Computed values

GGA-PBEsol predicts that Ag₃AuCd₂O₈ [P1̄, #2] has an energy of mixing from Ag2CdO4 and Au2CdO4 in the I41/a structure of -3.394 meV/atom.